First-principles data

With r2SCAN, we obtain for K migration by the vacancy mechanism in Ta2C (P-3m1) (on Ta's site, paired with a vacancy of Ta) a magnetic moment of K (at the transition state) of 0 μB, a relaxation volume (at the transition state) of 5.5 Å³, a shortest K-C distance (at the transition state) of 2.56 Å and a shortest K-Ta distance (at the transition state) of 2.79 Å.